monoclinic TlFeF$_{4}$ (No. 15) was studied in r2SCAN+U, where its net magnetization equals 0.00 μB per atom. orthorhombic BeWN$_{2}$ (No. 58) was studied in r2SCANh, where its net magnetization equals 0.00 μB per atom. Within DFT (r2SCAN), hexagonal CaAuSb (No. 194) is found to have a net magnetization of 0.00 μB per atom. Within r2SCAN+U, spinel cobalt orthotitanate (No. 227) is found to have a net magnetization of 0.86 μB per atom. monoclinic Lu$_{4}$Hf$_{3}$N$_{4}$S$_{6}$ (No. 6) was studied in hybrid DFT (HSE06), where its net magnetization equals 0.00 μB per atom. Within r2SCAN+rVV10, tetragonal Na$_{2}$NiO$_{2}$ (No. 139) is found to have a net magnetization of 0.00 μB per atom. Within DFT (PBE), monoclinic NaLa$_{2}$CoO$_{6}$ (No. 14) is found to have a net magnetization of 0.20 μB per atom. Within DFT (PBE), Tm3Lu4Ir2S2 (Imm2) (remark: 4f moments left out) is found to have a net magnetization of 0.00 μB per atom.